HSE06 gives Li2(BH4)(NH2) (R-3) a computed band gap of 5.65 eV.
r2SCAN predicts that Ni2V3N (P4132) has a states at the Fermi level per eV per atom of its element (V 3d) of 1.15, a states at the Fermi level per eV per atom of its element (Ni 3d) of 0.89 and a states at the Fermi level per eV per atom of its element (N 2p) of 0.071.